* EuCoC2 (Amm2, orthorhombic): r²SCAN mean atomic volume 13.0 Å³/atom
* K35F39 (P-1, triclinic): r2SCAN+rVV10 mean atomic volume 19.2 Å³/atom